{"formula": "In/Mo co-substituted anatase TiO2 with 2 In and 1 Mo on the Ti sublattice per 8 f.u.", "case": "lowest arrangement found, stress-free, space group P1, the ideal anatase cell's axes a ≤ b", "xc": "r²SCAN+rVV10", "remark": "this method missed its lab check; the cell is polar, so this may be a frozen ferroelectric's response", "soft-mode share of the ionic permittivity along c": 0.15}